Crystal  Space group  System  Theory  Strain energy [meV per atom]  Mean biaxial stress (tension positive) [GPa]
WSSe  P3̄m1  -2.4% biaxial strain in the (0001) plane  r2SCAN+rVV10  20.20  -7.188